Simulation summary

Compound & Case & Functional & Remark & Log10 of the rate of crossing the barrier in s⁻¹ (from the gas at 1 Torr, per free site, 25 °C) & Log10 of the rate of crossing the barrier in s⁻¹ (from the gas at 1 Torr, per free site, 250 °C) & Log10 of the rate of crossing the barrier in s⁻¹ (from the gas at 1 Torr, per free site, 600 °C) & Log10 of the rate constant of crossing the barrier in s⁻¹ (from the adsorbed state, 25 °C) & Log10 of the rate constant of crossing the barrier in s⁻¹ (from the adsorbed state, 250 °C) & Log10 of the rate constant of crossing the barrier in s⁻¹ (from the adsorbed state, 600 °C) \\
\hline
α-quartz SiO$_2$(0001) with a geminal silanol density of 9.7 nm⁻² & etch step (*O)2SiF2 + ClF3(g) → (*O)SiF3 + *OClF2 (ClF3 breaking the Si-O back bond), computational cell spanning 1.44 nm² in the surface plane & transition-state theory on HSE06-D3(BJ)//r2SCAN+rVV10 & r2SCAN+rVV10 missed its lab check on barriers; a lower path may exist; this method's largest rise lies between other states & -19.3 & -10.9 & -6.3 & -15.2 & -3.9 & 2.1 \\